DFT results

At the r2SCAN meta-GGA level, substitutional magnesium (Mg_Cr) (12-fold site) in delta-Cr (x_Mg = 6.25%) shows a near-Fermi-level density of states (DOS, window half-width ≈ 0.4 eV) of 0.860 states/eV per atom.
At the HSE03 level, a neutral Hf-on-Rh antisite in HfRhP [P31m] (27-atom cell) shows a near-Fermi-level density of states (DOS, window half-width ≈ 0.4 eV) of 0.364 states/eV per atom.